First-principles data

(0 0 1) AlGaTi surface (I4_1/amd, No. 141), film 12.0 angstroms in thickness
functional: r²SCAN
average nearest-neighbor distance ⟨d_NN⟩: 2.698 Å
slab thickness d between the centres of the outermost atoms: 10.33 Å
shortest interatomic distance: 2.661 Å

BaIr2O6 (P-31m, No. 162), neutral vacancy on the Ir sublattice, 27-atom supercell, elemental reference states
functional: r²SCAN
remark: doubtful
formation enthalpy: 4.46 eV

CeNiAs (P-6m2), neutral Ce vacancy, 24-atom cell, from the pure elements
functional: HSE06
remark: doubtful: it includes the strain energy of another functional's geometry
formation enthalpy: 5.33 eV

MnBi2GeS6 (R3), neutral Mn-on-Bi antisite (site 2 of 2), 30-atom cell
functional: r²SCAN
remark: not the ground state; doubtful: the moment doesn't fit the electron count, so bands are partly filled on this k-mesh
total spin moment per cell: 15.12 μ_B
largest local spin magnetic moment μ_spin: 4.327 μ_B

Al12Ga3Zn (P4/mmm, No. 123), neutral N at an interstitial site, calculated in a cell of 32 atoms
functional: HSE06
average DOS within approximately ±0.4 eV of the Fermi level: 0.325 states/eV per atom

AgLa6Mg5 (Cmmm, No. 65)
functional: PET-OMAD-S (machine-learned potential)
remark: doubtful: it relaxed to a cell whose proportions differ from the given one's by over 8%
ΔH_f: -0.17 eV per atom

HfSSe5SnTi (Cm, No. 8)
functional: GAM
remark: doubtful: it includes the strain energy of another functional's geometry
ΔH_f: -0.55 eV per atom

AsCu2La2P (C2/m, No. 12)
functional: vdW-DF-cx
remark: doubtful: it includes the strain energy of another functional's geometry
formation energy referenced to the P63/mmc phases of LaCuP and LaCuAs: 1.343 meV atom⁻¹

B2Fe2La3N3 (I4/mmm, No. 139)
functional: r²SCAN
ΔH_f: -1.01 eV per atom

(0 1 0) InSb3Se6 surface (P2_1/m, No. 11), film 8.2 angstroms in thickness
functional: N12
electron affinity (EA): 3.78 eV

(1 1 0) CoNiRu surface (I4mm, No. 107), film 10.8 angstroms in thickness
functional: LDA
work function φ: 4.90 eV

AlFe6In3Si6 (P1, No. 1)
functional: SevenNet-0 (machine-learned potential)
B_0: 151 GPa